Task: estimate the rev-vdW-DF2//r2SCAN+rVV10 result for an inhibitor layer of butyltrihydroxysilane (bound by Si(nBu)(OH)3 + OH* → SiC4H11O3* + H2O) on amorphous HfO2 with 6.7 OH/nm² (in-plane cell area 1.19 nm²) (remark: r2SCAN+rVV10 missed its lab check on layers' densities and losses; one patch of a glass that a learned potential made; sensitive to the site; some protons have moved).
Answer: differential adsorption reaction energy per molecule, 0 → 0.8 molecules/nm² (negative = exothermic) -1.24 eV, differential adsorption reaction energy per molecule, 0.8 → 1.7 molecules/nm² (negative = exothermic) -1.12 eV, differential adsorption reaction energy per molecule, 1.7 → 2.5 molecules/nm² (negative = exothermic) -0.82 eV, differential adsorption reaction energy per molecule, 2.5 → 3.3 molecules/nm² (negative = exothermic) -0.87 eV, differential adsorption reaction energy per molecule, 3.3 → 4.2 molecules/nm² (negative = exothermic) -0.39 eV and differential adsorption reaction energy per molecule, 4.2 → 5 molecules/nm² (negative = exothermic) 0.15 eV

Q: What does RPBE//r2SCAN+rVV10 give for an inhibitor layer of imidazole (bound by imidazole → C3H3N2* + ½ H2) on pristine Mo(110) (in-plane cell area 1.54 nm²) (remark: r2SCAN+rVV10 missed its lab check on layers' densities and losses)?
A: The differential adsorption reaction energy per molecule, 0 → 0.7 molecules/nm² (negative = exothermic) is -1.24 eV, the differential adsorption reaction energy per molecule, 0.7 → 1.3 molecules/nm² (negative = exothermic) is -1.14 eV, the differential adsorption reaction energy per molecule, 1.3 → 2 molecules/nm² (negative = exothermic) is -1.00 eV, the differential adsorption reaction energy per molecule, 2 → 2.6 molecules/nm² (negative = exothermic) is -0.97 eV, the differential adsorption reaction energy per molecule, 2.6 → 3.3 molecules/nm² (negative = exothermic) is -0.54 eV and the differential adsorption reaction energy per molecule, 3.3 → 3.9 molecules/nm² (negative = exothermic) is -0.53 eV.

Q: What does r2SCAN+rVV10 give for an inhibitor layer of butanethiol (bound by BuSH → C4H9S* + ½ H2) on pristine Ru(0001) (in-plane cell area 1.57 nm²) (remark: this method missed its lab check on layers' densities and losses)?
A: The differential adsorption reaction energy per molecule, 4.4 → 5.1 molecules/nm² (negative = exothermic) is -1.85 eV, the differential adsorption reaction energy per molecule, 5.1 → 5.7 molecules/nm² (negative = exothermic) is -1.70 eV and the differential adsorption reaction energy per molecule, 5.7 → 6.3 molecules/nm² (negative = exothermic) is -0.46 eV.

Task: estimate the HSE06-D3(BJ)//r2SCAN+rVV10 result for an inhibitor layer of (diethylamino)trimethylsilane (bound by SiMe3(NEt2) + H* → SiC3H9* + C4H11N) on amorphous SiO2 with 4.1 OH per nm² (1.45 nm² cell) (remark: r2SCAN+rVV10 missed its lab check on layers' densities and losses; one patch of a glass that a learned potential made; the slab has a lower form).
Answer: differential adsorption reaction energy per molecule, 0 → 0.7 molecules/nm² (negative = exothermic) -1.16 eV, differential adsorption reaction energy per molecule, 0.7 → 1.4 molecules/nm² (negative = exothermic) -1.16 eV, differential adsorption reaction energy per molecule, 1.4 → 2.1 molecules/nm² (negative = exothermic) -0.91 eV, differential adsorption reaction energy per molecule, 2.1 → 2.8 molecules/nm² (negative = exothermic) -0.76 eV and differential adsorption reaction energy per molecule, 2.8 → 3.4 molecules/nm² (negative = exothermic) -0.43 eV

Q: What does rev-vdW-DF2//r2SCAN+rVV10 give for an inhibitor layer of 1-octanethiol (bound by OctSH + OH* → C8H17S* + H2O) on amorphous Al2O3 with 7.2 OH/nm² (in-plane cell area 1.11 nm²) (remark: r2SCAN+rVV10 missed its lab check on layers' densities and losses; one patch of a glass that a learned potential made; the slab has a lower form)?
A: The differential adsorption reaction energy per molecule, 0 → 0.9 molecules/nm² (negative = exothermic) is -0.27 eV, the differential adsorption reaction energy per molecule, 0.9 → 1.8 molecules/nm² (negative = exothermic) is -0.13 eV, the differential adsorption reaction energy per molecule, 1.8 → 2.7 molecules/nm² (negative = exothermic) is -0.16 eV and the differential adsorption reaction energy per molecule, 2.7 → 3.6 molecules/nm² (negative = exothermic) is -0.21 eV.

Task: estimate the r2SCAN+rVV10 on rev-vdW-DF2 geometries result for an ordered monolayer of the carboxylic acid C12H24O3 (R-COOH → RCOO* + ½ H2, R = 11-hydroxyundecyl) on clean tungsten (110) surface (remark: not checked against measurements; a small difference, which magnifies errors).
Answer: ΔE_rxn per additional molecule for a coverage change from 4.04 to 4.72 nm⁻² (exothermic if negative) -3.4 eV

Task: estimate the rev-vdW-DF2//r2SCAN+rVV10 result for an inhibitor layer of 1-hexene (bound by BuCHCH2 → C6H11* + ½ H2) on pristine Cu(111) (in-plane cell area 1.48 nm²) (remark: r2SCAN+rVV10 missed its lab check on layers' densities and losses).
Answer: differential adsorption reaction energy per molecule, 0 → 0.7 molecules/nm² (negative = exothermic) -0.03 eV, differential adsorption reaction energy per molecule, 0.7 → 1.3 molecules/nm² (negative = exothermic) -0.04 eV and differential adsorption reaction energy per molecule, 1.3 → 2 molecules/nm² (negative = exothermic) -0.04 eV

Q: What does rev-vdW-DF2 give for an ordered monolayer of the alkyne C14H26 (R-C≡CH → RCC* + ½ H2, R = dodecyl) on bare (100) surface of TiN (remark: not checked against measurements; a small difference, which magnifies errors)?
A: The ΔE_rxn per additional molecule for a coverage change from 3.20 to 3.74 nm⁻² (exothermic if negative) is -0.9 eV and the ΔE_rxn per additional molecule for a coverage change from 3.74 to 4.48 nm⁻² (exothermic if negative) is -1.4 eV.